First-principles data

| compound | case | functional | remark | per-cell infrared absorption intensity summed over x and y in the surface plane [km/mol] |
|---|---|---|---|---|
| a-SiO2 surface at a coverage of 4.1 OH/nm² | band of the O-H stretch of hydrogen-bonded OH bonded to Si (the lower in wavenumber of 2 such; one mode per cell) at the reacting site after the step O-H* + SiH3(NiPr2) → O-SiH3* + HNiPr2, 1.5 nm² cell | GGA-PBEsol | not checked against measurements; one small patch, and a learned potential made the glass; the product may have lower forms; rough, from few k-points | 2500 |